DFT results

GaAlNAs [R3m], (11-20) surface, 7.1 Å film; r²SCAN+rVV10 (remark: doubtful: it includes the strain energy of another functional's geometry); surface energy γ 0.4 J m⁻²